First-principles data

manganese on the Si sublattice at the Σ11 (113)[1$\bar{1}$0] symmetric tilt grain boundary in fluorite CoSi$_{2}$ (1.07 at/nm² of solute) was studied in r²SCAN, where its smallest distance between an manganese atom and any cobalt atom equals 2.48 angstrom, its smallest distance between an manganese atom and any silicon atom equals 2.51 angstrom, its dilation normal to the GB plane relative to the clean GB equals 0.02 angstrom and its local magnetic moment on the Mn solute equals 3.64 μB.